At the ωB97M-V//ωB97X-D3(BJ) level, the gas-phase dissociative electron attachment e⁻ + Ge(dmae)2 → Ge(dmae) + dmae⁻ (dmae: 2-dimethylaminoethoxo) (remark: not checked against measurements) shows a 0 K thermochemical threshold energy of 2.41 eV.

According to rev-vdW-DF2, outward diffusion of N at the Al/Rh-terminated RhAl(110) surface (the most weakly bound atom of an adsorbed layer of 5.3 N atoms/nm² (4 per cell), with the others left on the surface, from its most stable site 2.15 to 4.3 Å deep to that up to 2.15 Å deep) (remark: not checked against measurements; not the effective barrier, as the route passes a lower minimum that would trap the atom) has a saddle-point energy relative to the initial site, ZPE not included of 0.83 eV.

At the r²SCAN+rVV10 level, a C atom (bonded to H, 2 C and Zr; one of 5 alike) of intact adsorbed ZrCp(NMe2)3 on Al2O3 (amorphous, 7.2 surface OH per nm²) (θ = 0.45 nm⁻²) (remark: one small patch, and a learned potential made the glass; the surface is metastable, as it has a lower form; at best metastable, as a reacted form is lower; a bond of the surface opens) shows an internuclear distance of the carbon-hydrogen bond of 1.08 Å, a carbon–carbon bond length of 1.41 Å, an internuclear distance of the carbon-zirconium bond of 2.52 Å and a vertical distance above the highest heavy atom of the adsorbate-free surface of 3.0 Å.

According to rev-vdW-DF2 with HSE06 band edges, a Sb(Te) center in CdTe (μi = μi(pure element) for every species) (remark: not checked against measurements) has a defect formation energy at mid-gap of 1.41 eV and a stable charge state q at midgap EF of -1 e.

According to r²SCAN on r²SCAN+rVV10 geometries, a surface Mo atom (bonded to 10 Mo, and to Si and I of the adsorbate; 0.1 Å above the adsorbate-free surface's top heavy atom; one of 3 alike) beside reacted SiI4 (split into Si (on Mo) and 4 × I (on Mo)) on uncovered (110) face of molybdenum (θ = 0.89 nm⁻²) (remark: other products may be lower) has a Q_Bader of Mo (ground state) of 0.06 e, a Bader charge on core-ionised Mo, counting the hole's positive charge of -0.41 e and a spread of initial-state Mo 3d5/2 binding-energy shifts over like sites (maximum minus minimum) of 0.19 eV.

According to HSE06, F(i)-C(Si) in alpha-quartz SiO2 [P3221] (μ_tot(q = +1) = 0 μB, μ_tot(q = 0) = 1 μB) (remark: the same atoms are lower as another defect; a lower electronic state was found; it has rearranged away from the named sites; such barriers missed their lab check, and real ones can be far lower) has an Eb (Marcus), electron capture, q = +1 of 0.01 eV and a ΔEb for h⁺ capture (Marcus), initial charge state 0 of 0.08 eV.

At the HSE06 level, Sc on Hf's site next to Si on Hf's site in HfO2 [Pca21] (in its lowest form at each charge) (remark: not checked against measurements) shows a relaxation volume in charge state -1 with the Fermi level at the valence band maximum of -1.5 Å^3, a relaxation volume for q = -1, EF at the CBM of -2.9 Å^3, a slope of defect formation energy vs. (001) biaxial tensile strain, charge state -1, Fermi level at VBM of 53 meV/% and a strain coefficient of the formation energy for uniaxial stress along [100], tension positive, charge state q = -1, EF = VBM of 24 meV/%.

According to PBEsol ΔSCF on HSE06 geometries, a C atom (bonded to 1 H at 1.09 Å and 3 Si at 1.86 to 1.87 Å; bonded to the added H; 0.7 Å into the 4H-SiC from the interface) at a Si vacancy with added 2 H (charge 0; 2.1 Å into the 4H-SiC from the interface) in a stack of SiO2/4H-SiC(11-20) (remark: atoms' shifts narrowly missed their lab check; one small model of the interface) has a C 1s CLS vs. the same atom with the defect absent of -0.06 eV, an initial-state contribution to the C 1s core-level shift relative to the same atom without the defect of -0.20 eV and a final-state component of the C 1s CLS vs. the same atom in the defect-free cell of 0.14 eV.

At the HSE06 level, Fe(Ga)-As(N) in GaN (charge -1, spin 2, about C1 symmetry, nucleus: As with 3 Ga at 2.26 Å and 1 Fe at 2.31 Å, part of the defect, 2.31 Å from the atom with the most spin) (remark: the isotropic part lacks core polarization; in a test radical the isotropic part was over 25% off the all-electron value) shows a ⁷⁵As principal hyperfine coupling constant of smallest magnitude of 69.5 MHz, a ⁷⁵As principal hyperfine coupling constant of intermediate magnitude of 69.8 MHz and a ⁷⁵As hyperfine principal component Azz (largest in magnitude) of 76.9 MHz.

According to r²SCAN+rVV10, a neutral Bi atom on Si's site in Br-covered Si(001)-2×1 (2.36 nm² cell) has a mean bond distance from Bi in the top atomic layer to neighbouring host atoms of 2.76 Å, an average bond distance ⟨r⟩ to the surrounding host atoms for Bi in the second atomic plane of 2.70 Å, an average length of the Bi–host bonds in the third atomic layer, in the trough between dimer rows of 2.66 Å, a mean Bi–host bond length at a layer-3 site under a dimer row of 2.64 Å, an average Bi–host bond length, fourth atomic layer, between dimer rows of 2.66 Å and a mean bismuth–host bond length in the fourth atomic layer under a dimer row of 2.62 Å.

At the r²SCAN ΔSCF on r²SCAN+rVV10 geometries level, an N atom (bonded to 2 H and C, and to Ir of the surface) of intact adsorbed MeNH2 on uncovered (111) face of iridium (θ = 0.98 nm⁻²) (remark: its lab check passed, but had no case like this) shows a N 1s BE (vs. EF, one-point calibration to experiment) of 399.94 eV.

At the HSE06 level, Sc(Mg)-B(Mg) in MgO (lowest-energy configuration for each charge state) (remark: the supercell may bias an open shell's anisotropy; not checked against measurements) shows an ε(+2/+1) − E_VBM at ΔV/V = -1.5% (hydrostatic) of 5.311 eV, an ε(+2/+1) − E_VBM at ΔV/V = +1.5% (hydrostatic) of 5.380 eV, a thermodynamic transition level +2/+1 above the valence band edge for -2% biaxial strain on (001), in the most stable defect orientation of 5.235 eV, a thermodynamic transition level +2/+1 above the valence band edge for +2% biaxial strain on (001), in the most stable defect orientation of 5.381 eV, a (+2/+1) charge transition level above the VBM at -1% strain under uniaxial stress along [110], most favorable defect orientation of 5.290 eV and a (+2/+1) charge transition level above the VBM at +1% strain under uniaxial stress along [110], most favorable defect orientation of 5.304 eV.